DFT results

| Formula | Symmetry | Method | Result |
|---|---|---|---|
| Sc₂InYN₄ | R3̄m, rhombohedral | GGA-PBEsol | elastic stiffness constant C13 98.36 GPa; elastic stiffness constant C33 369.8 GPa; elastic stiffness constant C44 104.7 GPa; VRH Poisson's ratio 0.241; isotropic aggregate VP 7.706 km s⁻¹; aggregate shear-wave velocity VS 4.499 km s⁻¹ |
| SrAu | R3̄m, rhombohedral | GGA-PBEsol | elastic stiffness constant C13 10.49 GPa; elastic stiffness constant C33 20.58 GPa; elastic stiffness constant C44 6.80 GPa; VRH Poisson's ratio 0.339; isotropic aggregate VP 2.374 km s⁻¹; aggregate shear-wave velocity VS 1.173 km s⁻¹ |
| Mg₃Zn₂HgS₆ | P3m1, trigonal | GGA-PBEsol | elastic stiffness constant C13 45.40 GPa; elastic stiffness constant C33 107.4 GPa; elastic stiffness constant C44 16.84 GPa; VRH Poisson's ratio 0.355; isotropic aggregate VP 4.880 km s⁻¹; aggregate shear-wave velocity VS 2.311 km s⁻¹ |
| PbGe₂SeTe₂ | P3m1, trigonal | rVV10 | elastic stiffness constant C13 22.34 GPa; elastic stiffness constant C33 39.05 GPa; elastic stiffness constant C44 18.96 GPa; VRH Poisson's ratio 0.265 |